With DFT-PBEsol, we obtain for TiPt6Pd (P4/mmm) (under biaxial strain of -2% in the (001) plane) a lowest zone-center optical phonon frequency (negative if imaginary) of 84.26 1/cm.

Calculations on Cs2RbInF6 (Fm-3m) with DFT-r2SCAN yield a lowest zone-center optical phonon frequency (negative if imaginary) of -51.50 1/cm, an average ε∞ of 2.170, a direction-averaged n(0) of 1.473 and a birefringence (ne − no) of 0.000.

With PET-OMat-S (machine-learned potential), we obtain for Er3Sb2Te (P-3m1) (in the unit cell of Y3Sb2Te) a lowest zone-center optical phonon frequency (negative if imaginary) of 57.90 1/cm.

Calculations on Mg2TiZn6 (P6/mmm) with DFT-PBEsol yield a lowest zone-center optical phonon frequency (negative if imaginary) of 68.99 1/cm, a ρph(300 K) in the ab plane of 27.13 μΩ-cm, a phonon resistivity ρph parallel to c at T = 300 K of 19.22 μΩ-cm, an electron-phonon coupling constant λ of 0.570 and an electronic mean free path at T = 300 K of 5.267 nm.

With HSE12, we obtain for HfV2SiC4 (P3m1) a lowest zone-center optical phonon frequency (negative if imaginary) of 73.71 1/cm.

Calculations on SnHgSe2 (R3m) with DFT-PBEsol yield a lowest zone-center optical phonon frequency (negative if imaginary) of 50.00 1/cm.

Calculations on stannite-type Cu2CdGeTe4 (-1.6% [001] uniaxial strain) with PET-OMat-S+D3(BJ) (machine-learned potential) yield a lowest zone-center optical phonon frequency (negative if imaginary) of 30.10 1/cm.

Calculations on CoNiW2Sb4 (P-3m1) with SevenNet-l3i5 (machine-learned potential) (remark: doubtful: it relaxed to a cell whose proportions differ from the given one's by over 8%) yield a lowest zone-center optical phonon frequency (negative if imaginary) of 54.82 1/cm.

Calculations on Ge3Si (Pmma) (+3% biaxial strain in the (010) plane, other dimensions held) with PET-MAD-S 1.6 (machine-learned potential) yield a lowest zone-center optical phonon frequency (negative if imaginary) of 70.36 1/cm.

Calculations on stannite Cu2CdSnS4 (I-42m) (+3.6% uniaxial strain along [100], other dimensions held) with DFT-r2SCAN yield a lowest zone-center optical phonon frequency (negative if imaginary) of 61.24 1/cm.

With rVV10, we obtain for SnPt2Se6 (P-3m1) (+1.5% biaxial strain in the (0001) plane) a lowest zone-center optical phonon frequency (negative if imaginary) of 25.62 1/cm.

Calculations on Si5GeSn4 (I-4m2) (at 2 GPa) with GFN1-xTB (tight binding) yield a lowest zone-center optical phonon frequency (negative if imaginary) of -31.85 1/cm.

Calculations on BiSbIn2O6 (Pmn21) (+2% [001] uniaxial strain, lateral dimensions fixed) with DFT-r2SCAN yield a lowest zone-center optical phonon frequency (negative if imaginary) of 72.69 1/cm, an average ε∞ of 5.547 and a direction-averaged n(0) of 2.355.

Calculations on In2AlNP2 (P3m1) with DFT-HSE06 yield a lowest zone-center optical phonon frequency (negative if imaginary) of 50.98 1/cm.

With DFT-r2SCAN, we obtain for Ti3TaNb2W3Al3 (Imm2) (under biaxial strain of -1% in the (001) plane) a lowest zone-center optical phonon frequency (negative if imaginary) of 93.18 1/cm.

Calculations on ScAlN2 (P3m1) (-0.8% biaxial strain in the (0001) plane) with DFT-PBEsol yield a lowest zone-center optical phonon frequency (negative if imaginary) of 105.8 1/cm, an average lattice thermal conductivity at 300 K of 61.63 W/(m·K), a κL (⊥ c, 300 K) of 74.39 W/(m·K), a κL,c(300 K) of 36.12 W/(m·K) and a direction-averaged lattice contribution to the thermal conductivity at 300 K with every element isotopically pure of 61.67 W/(m·K).

With vdW-DF-C09, we obtain for CsNaHgSe2 (I-4m2) a lowest zone-center optical phonon frequency (negative if imaginary) of 50.43 1/cm.

With PET-OMAD-S (machine-learned potential), we obtain for Al7As2Sb5 (R3m) (-1% [11-20] uniaxial strain) a lowest zone-center optical phonon frequency (negative if imaginary) of 30.47 1/cm.

Calculations on NaLi2P (Fm-3m) with DFT-PBEsol yield a lowest zone-center optical phonon frequency (negative if imaginary) of 189.2 1/cm, an average ε∞ of 6.944, a direction-averaged n(0) of 2.635 and a birefringence (ne − no) of 0.000.

With DFT (LDA), we obtain for V4GaGe (P4/mmm) a lowest zone-center optical phonon frequency (negative if imaginary) of 138.6 1/cm.

Calculations on GeSi4 (C2/m) with DFT-PBEsol yield a lowest zone-center optical phonon frequency (negative if imaginary) of 90.50 1/cm, an average lattice thermal conductivity at 300 K of 46.20 W/(m·K) and a direction-averaged lattice contribution to the thermal conductivity at 300 K with every element isotopically pure of 50.48 W/(m·K). In experiments on Si0.8Ge0.2 (alloy, Fd-3m), the thermal conductivity is 9 W/(m K) (298 K, bulk alloy, approximate).

Calculations on VPdGe (P-62m) with MACE-MPA-0 (machine-learned potential) (remark: not the ground state; doubtful: it relaxed to a cell whose proportions differ from the given one's by over 8%) yield a lowest zone-center optical phonon frequency (negative if imaginary) of 79.24 1/cm.

Calculations on GaAl6BN8 (P-4m2) (+2% biaxial strain in the (001) plane) with DFT-r2SCAN yield a lowest zone-center optical phonon frequency (negative if imaginary) of 220.7 1/cm, an average lattice thermal conductivity at 300 K of 51.57 W/(m·K), a κL (⊥ c, 300 K) of 53.15 W/(m·K), a κL,c(300 K) of 48.41 W/(m·K) and a direction-averaged lattice contribution to the thermal conductivity at 300 K with every element isotopically pure of 52.64 W/(m·K).

With PET-MAD-S 1.6 (machine-learned potential), we obtain for A15 trivanadium silicide (-2% [110] uniaxial strain) a lowest zone-center optical phonon frequency (negative if imaginary) of 172.5 1/cm.

Calculations on YCu2Si2 (I4/mmm) with DFT-PBEsol yield a lowest zone-center optical phonon frequency (negative if imaginary) of 119.9 1/cm.

Calculations on post-perovskite magnesium metagermanate (Cmcm) (under biaxial strain of -1% in the (010) plane) with DFT-PBEsol yield a lowest zone-center optical phonon frequency (negative if imaginary) of 121.6 1/cm, an average ε∞ of 3.970 and a direction-averaged n(0) of 1.992. In experiments on unstrained MgGeO3 (phase not stated), the refractive index is 1.759 (at 589 nm, greatest principal value).

With DFT-HSE06, we obtain for PbTi2SnO6 (R3m) (remark: doubtful: the cells may differ in a second way, such as a distortion that only some of them made, so their differences needn't come from the stated change) a lowest zone-center optical phonon frequency (negative if imaginary) of 68.37 1/cm.

Calculations on Mn2InGa (P4/mmm) (in the unit cell of Ti2InGa) with DFT-r2SCAN yield a lowest zone-center optical phonon frequency (negative if imaginary) of 74.66 1/cm.

With DFT-r2SCAN, we obtain for CdZnSSe (P-4m2) (in the unit cell of MgZnSSe) a lowest zone-center optical phonon frequency (negative if imaginary) of 37.26 1/cm, an average ε∞ of 5.973 and a direction-averaged n(0) of 2.444.

Calculations on Cd2TiSe2S2 (Fmm2) with DFT-PBEsol yield a lowest zone-center optical phonon frequency (negative if imaginary) of 40.42 1/cm.

With HSEsol, we obtain for SrRuZn (P-6m2) (remark: doubtful: it relaxed to a cell whose proportions differ from the given one's by over 8%) a lowest zone-center optical phonon frequency (negative if imaginary) of 120.1 1/cm.

Calculations on Hf2TaNbC4 (P2/m) with DFT-PBEsol yield a lowest zone-center optical phonon frequency (negative if imaginary) of 127.9 1/cm, an electron-phonon coupling constant λ of 0.527 and an electronic mean free path at T = 300 K of 6.444 nm.